Formula, Symmetry, System, Functional, Remark, Substitutional energy [eV]
GaAl3B2As6, "P3m1, trigonal", "Ge-for-As substitution (site 3 of 6), 1/24 substitution", DFT-HSE06, doubtful: it includes the strain energy of another functional's geometry, 2.14
Mn4Fe3Ni5, "Cm, monoclinic", "Al-for-Ni substitution (site 5 of 5), 1/15 substitution", DFT-PBEsol, "not the ground state; doubtful: the cells may be in different spin or electronic states, so their differences needn't come from the stated change", -1.55